Calculated properties

At the r²SCAN level, BaMg₅Ag₂ (space group No. 71) shows a resistivity–mean free path product along the worst axis of 17.5 ×10⁻¹⁶ Ω m².

At the r²SCAN level, CaLa2In2 (space group P4/mbm) shows a resistivity–mean free path product along the worst axis of 66.1 ×10⁻¹⁶ Ω m² and a current spin polarization of 10 %.